crystal	space group	method	spin splitting of the valence band [meV]	valence-band spin-splitting coefficient α [eV Å]	spin-splitting energy ΔE (CB) [meV]	linear spin-splitting coefficient of the conduction band [eV Å]
orthorhombic CaLu₂S₄	Pnma	r2SCAN+SOC	0.00	0.00	0.00	0.00